Computed values

- gaseous RhCp(PH3), name: (cyclopentadienyl)(phosphine)rhodium: G0W0@ωB97X-D3(BJ)//ωB97X-D3(BJ) (remark: not checked against measurements; a ground state's spin is unsure) binding energy of occupied level 7 (counted from the highest, with levels of like energy grouped) 8.9 eV, binding energy of occupied level 8 (counted from the highest, with levels of like energy grouped) 9.1 eV, binding energy of occupied level 9 (counted from the highest, with levels of like energy grouped) 9.7 eV, binding energy of occupied level 10 (counted from the highest, with levels of like energy grouped) 10.2 eV, binding energy of occupied level 11 (counted from the highest, with levels of like energy grouped) 11.5 eV, binding energy of occupied level 12 (counted from the highest, with levels of like energy grouped) 12.0 eV
- gaseous InH2(OH2), name: aquadihydridoindium: G0W0@ωB97X-D3(BJ)//ωB97X-D3(BJ) (remark: not checked against measurements) binding energy of occupied level 7 (counted from the highest, with levels of like energy grouped) 16.3 eV, binding energy of occupied level 8 (counted from the highest, with levels of like energy grouped) 20.2 eV, binding energy of occupied level 9 (counted from the highest, with levels of like energy grouped) 23.9 eV, binding energy of occupied level 10 (counted from the highest, with levels of like energy grouped) 24.1 eV, binding energy of occupied level 11 (counted from the highest, with levels of like energy grouped) 33.8 eV
- gaseous CoEt(CO)4, name: tetracarbonyl(ethyl)cobalt: G0W0@ωB97X-D3(BJ)//ωB97X-D3(BJ) (remark: not checked against measurements) binding energy of occupied level 7 (counted from the highest, with levels of like energy grouped) 14.5 eV, binding energy of occupied level 8 (counted from the highest, with levels of like energy grouped) 15.0 eV, binding energy of occupied level 9 (counted from the highest, with levels of like energy grouped) 15.2 eV, binding energy of occupied level 10 (counted from the highest, with levels of like energy grouped) 16.0 eV, binding energy of occupied level 11 (counted from the highest, with levels of like energy grouped) 16.3 eV, binding energy of occupied level 12 (counted from the highest, with levels of like energy grouped) 16.5 eV
- gaseous SnCl3, name: tin trichloride: G0W0@ωB97X-D3(BJ)//ωB97X-D3(BJ) (remark: not checked against measurements) binding energy of occupied level 7 (counted from the highest, with levels of like energy grouped) 14.0 eV, binding energy of occupied level 8 (counted from the highest, with levels of like energy grouped) 16.6 eV, binding energy of occupied level 9 (counted from the highest, with levels of like energy grouped) 17.1 eV, binding energy of occupied level 10 (counted from the highest, with levels of like energy grouped) 25.0 eV, binding energy of occupied level 11 (counted from the highest, with levels of like energy grouped) 25.6 eV
- gaseous As(SiH3)2, name: bis(silyl)arsenic: G0W0@ωB97X-D3(BJ)//ωB97X-D3(BJ) (remark: not checked against measurements) binding energy of occupied level 7 (counted from the highest, with levels of like energy grouped) 13.1 eV, binding energy of occupied level 8 (counted from the highest, with levels of like energy grouped) 16.5 eV, binding energy of occupied level 9 (counted from the highest, with levels of like energy grouped) 16.9 eV, binding energy of occupied level 10 (counted from the highest, with levels of like energy grouped) 17.8 eV, binding energy of occupied level 11 (counted from the highest, with levels of like energy grouped) 19.7 eV, binding energy of occupied level 12 (counted from the highest, with levels of like energy grouped) 20.2 eV
- gaseous Ir(thd), name: (2,2,6,6-tetramethyl-3,5-heptanedionato)iridium: G0W0@ωB97X-D3(BJ)//ωB97X-D3(BJ) (remark: not checked against measurements) binding energy of occupied level 7 (counted from the highest, with levels of like energy grouped) 11.3 eV, binding energy of occupied level 8 (counted from the highest, with levels of like energy grouped) 11.9 eV, binding energy of occupied level 9 (counted from the highest, with levels of like energy grouped) 13.1 eV, binding energy of occupied level 10 (counted from the highest, with levels of like energy grouped) 13.2 eV, binding energy of occupied level 11 (counted from the highest, with levels of like energy grouped) 13.3 eV, binding energy of occupied level 12 (counted from the highest, with levels of like energy grouped) 13.8 eV
- gaseous Hf(NMe2)4, name: tetrakis(dimethylamido)hafnium (TDMAH): G0W0@ωB97X-D3(BJ)//ωB97X-D3(BJ) (remark: not checked against measurements) binding energy of occupied level 7 (counted from the highest, with levels of like energy grouped) 13.6 eV, binding energy of occupied level 8 (counted from the highest, with levels of like energy grouped) 14.8 eV, binding energy of occupied level 9 (counted from the highest, with levels of like energy grouped) 15.2 eV, binding energy of occupied level 10 (counted from the highest, with levels of like energy grouped) 15.4 eV, binding energy of occupied level 11 (counted from the highest, with levels of like energy grouped) 15.8 eV, binding energy of occupied level 12 (counted from the highest, with levels of like energy grouped) 19.6 eV
- gaseous tBuCOOH, name: pivalic acid: G0W0@ωB97X-D3(BJ)//ωB97X-D3(BJ) binding energy of occupied level 7 (counted from the highest, with levels of like energy grouped) 15.0 eV, binding energy of occupied level 8 (counted from the highest, with levels of like energy grouped) 15.1 eV, binding energy of occupied level 9 (counted from the highest, with levels of like energy grouped) 16.0 eV, binding energy of occupied level 10 (counted from the highest, with levels of like energy grouped) 16.8 eV, binding energy of occupied level 11 (counted from the highest, with levels of like energy grouped) 18.8 eV
- gaseous InMe(NEt2), name: (diethylamido)(methyl)indium: G0W0@ωB97X-D3(BJ)//ωB97X-D3(BJ) (remark: not checked against measurements) binding energy of occupied level 7 (counted from the highest, with levels of like energy grouped) 12.3 eV, binding energy of occupied level 8 (counted from the highest, with levels of like energy grouped) 12.8 eV, binding energy of occupied level 9 (counted from the highest, with levels of like energy grouped) 13.3 eV, binding energy of occupied level 10 (counted from the highest, with levels of like energy grouped) 13.5 eV, binding energy of occupied level 11 (counted from the highest, with levels of like energy grouped) 13.8 eV, binding energy of occupied level 12 (counted from the highest, with levels of like energy grouped) 14.1 eV
- gaseous MoF5(hmds), name: (bis(trimethylsilyl)amido)pentafluoromolybdenum: G0W0@ωB97X-D3(BJ)//ωB97X-D3(BJ) (remark: not checked against measurements) binding energy of occupied level 7 (counted from the highest, with levels of like energy grouped) 13.2 eV, binding energy of occupied level 8 (counted from the highest, with levels of like energy grouped) 13.4 eV, binding energy of occupied level 9 (counted from the highest, with levels of like energy grouped) 13.6 eV, binding energy of occupied level 10 (counted from the highest, with levels of like energy grouped) 13.8 eV, binding energy of occupied level 11 (counted from the highest, with levels of like energy grouped) 13.8 eV, binding energy of occupied level 12 (counted from the highest, with levels of like energy grouped) 14.1 eV
- gaseous O2, name: oxygen: G0W0@ωB97X-D3(BJ)//ωB97X-D3(BJ) (remark: not checked against measurements) binding energy of occupied level 7 (counted from the highest, with levels of like energy grouped) 27.4 eV, binding energy of occupied level 8 (counted from the highest, with levels of like energy grouped) 37.8 eV, binding energy of occupied level 9 (counted from the highest, with levels of like energy grouped) 39.2 eV
- gaseous Ti(SiH3)(NMe2)3, name: tris(dimethylamido)(silyl)titanium: G0W0@ωB97X-D3(BJ)//ωB97X-D3(BJ) (remark: not checked against measurements) binding energy of occupied level 7 (counted from the highest, with levels of like energy grouped) 13.9 eV, binding energy of occupied level 8 (counted from the highest, with levels of like energy grouped) 15.1 eV, binding energy of occupied level 9 (counted from the highest, with levels of like energy grouped) 15.4 eV, binding energy of occupied level 10 (counted from the highest, with levels of like energy grouped) 15.6 eV, binding energy of occupied level 11 (counted from the highest, with levels of like energy grouped) 16.1 eV, binding energy of occupied level 12 (counted from the highest, with levels of like energy grouped) 16.5 eV
- gaseous NbCl5(NHMe2), name: pentachloro(dimethylamine)niobium: G0W0@ωB97X-D3(BJ)//ωB97X-D3(BJ) (remark: not checked against measurements) binding energy of occupied level 7 (counted from the highest, with levels of like energy grouped) 13.4 eV, binding energy of occupied level 8 (counted from the highest, with levels of like energy grouped) 13.9 eV, binding energy of occupied level 9 (counted from the highest, with levels of like energy grouped) 14.0 eV, binding energy of occupied level 10 (counted from the highest, with levels of like energy grouped) 14.1 eV, binding energy of occupied level 11 (counted from the highest, with levels of like energy grouped) 14.4 eV, binding energy of occupied level 12 (counted from the highest, with levels of like energy grouped) 15.0 eV
- gaseous MoOBr, name: bromooxomolybdenum: G0W0@ωB97X-D3(BJ)//ωB97X-D3(BJ) (remark: not checked against measurements) binding energy of occupied level 7 (counted from the highest, with levels of like energy grouped) 11.8 eV, binding energy of occupied level 8 (counted from the highest, with levels of like energy grouped) 12.1 eV, binding energy of occupied level 9 (counted from the highest, with levels of like energy grouped) 13.6 eV, binding energy of occupied level 10 (counted from the highest, with levels of like energy grouped) 13.8 eV, binding energy of occupied level 11 (counted from the highest, with levels of like energy grouped) 14.3 eV, binding energy of occupied level 12 (counted from the highest, with levels of like energy grouped) 23.8 eV
- gaseous Rh(C5Me5)(CO)2, name: dicarbonyl(pentamethylcyclopentadienyl)rhodium: G0W0@ωB97X-D3(BJ)//ωB97X-D3(BJ) (remark: not checked against measurements) binding energy of occupied level 7 (counted from the highest, with levels of like energy grouped) 11.9 eV, binding energy of occupied level 8 (counted from the highest, with levels of like energy grouped) 12.0 eV, binding energy of occupied level 9 (counted from the highest, with levels of like energy grouped) 12.7 eV, binding energy of occupied level 10 (counted from the highest, with levels of like energy grouped) 13.1 eV, binding energy of occupied level 11 (counted from the highest, with levels of like energy grouped) 13.5 eV, binding energy of occupied level 12 (counted from the highest, with levels of like energy grouped) 14.1 eV
- gaseous Y(allyl)3, name: tris(allyl)yttrium: G0W0@ωB97X-D3(BJ)//ωB97X-D3(BJ) (remark: not checked against measurements) binding energy of occupied level 7 (counted from the highest, with levels of like energy grouped) 14.6 eV, binding energy of occupied level 8 (counted from the highest, with levels of like energy grouped) 16.0 eV, binding energy of occupied level 9 (counted from the highest, with levels of like energy grouped) 18.4 eV, binding energy of occupied level 10 (counted from the highest, with levels of like energy grouped) 21.3 eV, binding energy of occupied level 11 (counted from the highest, with levels of like energy grouped) 24.8 eV, binding energy of occupied level 12 (counted from the highest, with levels of like energy grouped) 31.3 eV
- gaseous YCl2(OSiMe3), name: dichloro(trimethylsiloxo)yttrium: G0W0@ωB97X-D3(BJ)//ωB97X-D3(BJ) (remark: not checked against measurements) binding energy of occupied level 7 (counted from the highest, with levels of like energy grouped) 13.1 eV, binding energy of occupied level 8 (counted from the highest, with levels of like energy grouped) 13.7 eV, binding energy of occupied level 9 (counted from the highest, with levels of like energy grouped) 14.1 eV, binding energy of occupied level 10 (counted from the highest, with levels of like energy grouped) 14.6 eV, binding energy of occupied level 11 (counted from the highest, with levels of like energy grouped) 16.2 eV, binding energy of occupied level 12 (counted from the highest, with levels of like energy grouped) 22.2 eV
- gaseous BMe(OiPr), name: isopropoxo(methyl)boron: G0W0@ωB97X-D3(BJ)//ωB97X-D3(BJ) (remark: not checked against measurements) binding energy of occupied level 7 (counted from the highest, with levels of like energy grouped) 13.9 eV, binding energy of occupied level 8 (counted from the highest, with levels of like energy grouped) 14.1 eV, binding energy of occupied level 9 (counted from the highest, with levels of like energy grouped) 14.2 eV, binding energy of occupied level 10 (counted from the highest, with levels of like energy grouped) 14.3 eV, binding energy of occupied level 11 (counted from the highest, with levels of like energy grouped) 14.6 eV, binding energy of occupied level 12 (counted from the highest, with levels of like energy grouped) 15.4 eV
- gaseous GaH(OiPr), name: hydrido(isopropoxo)gallium: G0W0@ωB97X-D3(BJ)//ωB97X-D3(BJ) (remark: not checked against measurements) binding energy of occupied level 7 (counted from the highest, with levels of like energy grouped) 12.9 eV, binding energy of occupied level 8 (counted from the highest, with levels of like energy grouped) 13.1 eV, binding energy of occupied level 9 (counted from the highest, with levels of like energy grouped) 14.0 eV, binding energy of occupied level 10 (counted from the highest, with levels of like energy grouped) 14.2 eV, binding energy of occupied level 11 (counted from the highest, with levels of like energy grouped) 14.5 eV, binding energy of occupied level 12 (counted from the highest, with levels of like energy grouped) 14.8 eV
- gaseous AsF, name: arsenic monofluoride: G0W0@ωB97X-D3(BJ)//ωB97X-D3(BJ) (remark: not checked against measurements) binding energy of occupied level 7 (counted from the highest, with levels of like energy grouped) 20.4 eV, binding energy of occupied level 8 (counted from the highest, with levels of like energy grouped) 36.4 eV
- gaseous CoCp(OH2), name: aqua(cyclopentadienyl)cobalt: G0W0@ωB97X-D3(BJ)//ωB97X-D3(BJ) (remark: not checked against measurements) binding energy of occupied level 7 (counted from the highest, with levels of like energy grouped) 9.4 eV, binding energy of occupied level 8 (counted from the highest, with levels of like energy grouped) 12.2 eV, binding energy of occupied level 9 (counted from the highest, with levels of like energy grouped) 12.6 eV, binding energy of occupied level 10 (counted from the highest, with levels of like energy grouped) 12.8 eV, binding energy of occupied level 11 (counted from the highest, with levels of like energy grouped) 12.9 eV, binding energy of occupied level 12 (counted from the highest, with levels of like energy grouped) 13.0 eV
- gaseous EtNH2, name: ethylamine: G0W0@ωB97X-D3(BJ)//ωB97X-D3(BJ) binding energy of occupied level 7 (counted from the highest, with levels of like energy grouped) 17.3 eV